At the r²SCAN+rVV10 level, C$_5$H$_{10}$N$_2$O$_2$ (P2$_1$/c, monoclinic) shows an elastic constant (C44) of 1.7 GPa, an elastic constant (C55) of 14.0 GPa, an elastic constant (C66) of 4.0 GPa, an elastic constant (C15) of 6.7 GPa, an elastic constant (C25) of 0.0 GPa and an elastic constant (C35) of -1.6 GPa.
At the DFT-r2SCAN level, Fe2RhPt6 (C2/m) shows an elastic constant (C11) of 363 GPa, an elastic constant (C12) of 198 GPa, an elastic constant (C13) of 174 GPa, an elastic constant (C22) of 307 GPa, an elastic constant (C23) of 210 GPa and an elastic constant (C33) of 346 GPa.